r2SCAN run on TiNb₁₄In (P4/mmm, #123) finished: plasma energy = 4.92 eV, root-mean-square Fermi velocity = 3.92 ×10⁵ m/s, ρ0λ product = 8.43 ×10⁻¹⁶ Ω m², minimum plasma frequency = 4.89 eV, maximum plasma frequency = 4.99 eV, figure of merit ρλ along the optimal transport axis = 8.23 ×10⁻¹⁶ Ω m²
r2SCAN run on Zr₅Rh₆Zn (Immm, #71) finished: formation energy = -0.79 eV atom⁻¹
r2SCAN run on Y₂Pt₂Au (P4/mbm, #127) finished: plasma energy = 4.09 eV, root-mean-square Fermi velocity = 4.88 ×10⁵ m/s, ρ0λ product = 16.3 ×10⁻¹⁶ Ω m², minimum plasma frequency = 4.02 eV, maximum plasma frequency = 4.22 eV, figure of merit ρλ along the optimal transport axis = 14.6 ×10⁻¹⁶ Ω m²
r2SCAN run on Y2CuAl (Fm-3m) finished: average net Bader charge per Y atom = 1.48 e, average net Bader charge per Cu atom = -1.25 e, average net Bader charge per Al atom = -1.72 e
r2SCAN run on ordered SrMg₀.₅Zn₀.₅ (P4/mmm, #123) finished: free-carrier plasma energy without interband screening = 4.35 eV, minimum Drude plasma frequency over polarization directions = 4.27 eV, energy of the lowest-lying plasmon = 8.87 eV, plasmonic FOM (−Re ε/Im ε) at 633 nm = 0.43, solar absorptance at zero transmittance = 33 %, daylight transmission at 10 nm thickness = 38 %
r2SCAN+rVV10 run on C₁₆H₁₆N₂O₁₀Zn (P1, #1) finished: elastic stiffness C11 = 35.1 GPa, elastic stiffness C12 = 27.9 GPa, elastic stiffness C13 = 22.4 GPa, elastic stiffness C22 = 68.9 GPa, elastic stiffness C23 = 20.3 GPa, elastic stiffness C33 = 32.8 GPa
r2SCAN run on HfZr3Ir2 (Pmc21) finished: average net Bader charge per Hf atom = 1.45 e, average net Bader charge per Zr atom = 1.46 e, average net Bader charge per Ir atom = -2.92 e
HSE06 run on C₂H₂Cs₂N₁₀ (P2₁2₁2₁, #19) finished: computed lowest direct bandgap = 5.43 eV, computed band gap in the presence of spin-orbit coupling = 5.40 eV
r2SCAN run on Rh4InGa3 (I4/mmm) finished: main component Vzz of the EFG tensor at Rh = 1.96 ×10²¹ V/m², asymmetry parameter of the electric field gradient at Rh = 0.44, main component Vzz of the EFG tensor at In = -3.37 ×10²¹ V/m², asymmetry parameter of the electric field gradient at In = 0.00, In NQCC (absolute value) = 62.9 MHz, highest pure quadrupole resonance frequency of indium = 10.5 MHz
r2SCAN run on RbSb(CO₃)₂ (C2/c, #15) finished: conduction-band effective mass = 6.70 m_e
r2SCAN+rVV10 run on RbAg₃HfS₄ (P4̄3m, #215) finished: Hf–S nearest-neighbor distance = 2.38 Å, Ag–S nearest-neighbor distance = 2.63 Å, Rb–S nearest-neighbor distance = 3.07 Å
r2SCAN+rVV10 run on NpTe (Pm-3m) finished: computed band gap in the presence of spin-orbit coupling = 0.00 eV
r2SCAN run on ZrRhIrPt (Pmmm) (remark: metallic, and in good metals electrons carry most of the heat) finished: ratio of bulk modulus to shear modulus = 1.76, longitudinal sound velocity = 5.39 km/s, transverse sound velocity = 3.07 km/s, average acoustic velocity = 3.41 km/s, ΘD = 406 K, κ_min = 1.0 W/m·K
r2SCAN+rVV10 run on RePCl₉ (P1̄, #2) finished: largest on-site spin moment (sphere-integrated) = 1.73 μ_B
r2SCAN+rVV10 run on C22H24CuN4O4 (P-1) finished: Curie–Weiss temperature = -0.16 K
r2SCAN run on Nb3Zn3N (Fd-3m) (remark: metallic, and in good metals electrons carry most of the heat) finished: ratio of bulk modulus to shear modulus = 1.69, longitudinal sound velocity = 6.33 km/s, transverse sound velocity = 3.64 km/s, average acoustic velocity = 4.04 km/s, ΘD = 499 K, κ_min = 1.3 W/m·K
r2SCAN run on Dy₃Al₂ (P4₂/mnm, #136) finished: ρλ product along the least favorable axis = 59.9 ×10⁻¹⁶ Ω m²
r2SCAN run on Mg₂Rh₁₂P₇ (P6̄, #174) finished: formation energy = -0.81 eV atom⁻¹
HSE06 run on SrCo(AsO₄)(OH) (P2₁2₁2₁, #19) finished: computed band gap = 4.11 eV
r2SCAN run on La₃Al₅ (Cmcm, #63) finished: La 5d partial density of states at the Fermi level per eV per La atom = 0.98, La 4f partial density of states at the Fermi level per eV per La atom = 0.067, Al 3p partial density of states at the Fermi level per eV per Al atom = 0.34
r2SCAN+rVV10 run on Rb₂Hg₂SnTe₄ (C2/m, #12) finished: hole effective mass along the b axis = 0.35 m_e, hole mass 2° off the c-axis = 0.76 m_e, valence-band hole effective mass at an angle of 2° to the reciprocal axis a* = 24 m_e
r2SCAN+rVV10 shifted to the HSE06 gap run on Rb2CuI2Cl2 (Cmce) finished: computed onset–gap separation (E_onset − E_gap) = 0.02 eV, photon energy at which the direct absorption coefficient reaches 10 μm⁻¹ = 2.06 eV, direct absorption coefficient at 589 nm = 12 per μm, limiting efficiency of a 0.5-micrometre-thick solar cell based on the direct absorption spectrum = 21.5 %
r2SCAN run on NbMnP (P2₁/m, #11) finished: spontaneous magnetization = 0.19 T, spin polarization at the Fermi level = 25 %
r2SCAN run on Ca₁₃In₁₄ (C2/m, #12) finished: occupation n_5s per In atom = 1.3, DOS-weighted average of E − EF over occupied In 5s states = -5.40 eV, occupation n_5p per In atom = 2.8, DOS-weighted average of E − EF over occupied In 5p states = -1.90 eV